Within HSE06+TS (on r²SCAN's structures), ReWNbS6 in P2_1/m, monoclinic (scheme: MBD-FI, parts: layers) is found to have an E_exf (HSE06+TS) of 31.7 meV/Å^2.

HgBr2 in Fd-3m, cubic was studied in r²SCAN+rVV10, where its magnetic moment equals 0.00 μB/atom.